3C-SiC (F$\bar{4}$3m), $\mathrm{Co_{Si}}$, 3C phase, 0 charge state, spin-1/2 state, near-Cs symmetry by r2SCAN on HSE06 geometries → net spin on all the C atoms 0.10 electrons, net spin on all the Co atoms 0.81 electrons, net spin on all the Si atoms 0.09 electrons
C (Fd$\bar{3}$m), $\mathrm{S_{C}}$-$\mathrm{Si_{C}}$ associate, net charge -1, electron spin 1/2, roughly Cs local symmetry by r2SCAN on HSE06 geometries → net spin on all the C atoms 0.75 electrons, net spin on all the S atoms 0.24 electrons, net spin on all the Si atoms 0.01 electrons
monoclinic HfO$_{2}$, $\mathrm{C_{O}}$-$\mathrm{Ta_{Hf}}$ associate, q = 0, S = 1/2, 4-fold coordinated O site with a mean Hf–O distance of 2.20 Å, approximate C1 symmetry by PBEsol on HSE06 geometries (remark: this charge is never the stable one) → net spin on all the C atoms 0.63 electrons, net spin on all the Hf atoms 0.11 electrons, net spin on all the O atoms 0.26 electrons, net spin on all the Ta atoms 0.00 electrons